DFT results

Crystal, Space group, System, Functional, Remark, Result
alpha-quartz SiO2, P3221, "Ag on Si's site, charge 0, spin 1/2, about C2 symmetry, nucleus: O with 2 Si at 1.61 Å, 2.57 Å from the atom with the most spin, mean of 2 alike", r2SCAN on HSE06 geometries, "HSE06, which gave the structure, may spread the hole too far; in a test radical the isotropic part was over 25% off the all-electron value", a_iso(¹⁷O) -8.86 MHz; anisotropic ¹⁷O hyperfine coupling constant b (A∥ = a + 2b) -3.71 MHz
monoclinic HfO2, "P21/c, #14", "O vacancy adjacent to C incorporated on the O sublattice (V(O)–C(O)), charge +1, spin 1/2, on the O site with 4 Hf at a mean 2.20 Å and the O site with 3 Hf at a mean 2.08 Å, about C1 symmetry, nucleus: O with 4 Hf at 2.14 to 2.26 Å, 2.59 Å from the atom with the most spin", DD-PBE0 on HSE06 geometries, this charge is never the stable one, a_iso(¹⁷O) -27.8 MHz; anisotropic ¹⁷O hyperfine coupling constant b (A∥ = a + 2b) -9.86 MHz; ¹⁷O NQCC 0.88 MHz; Voronoi spin population of the atom 0.064 electrons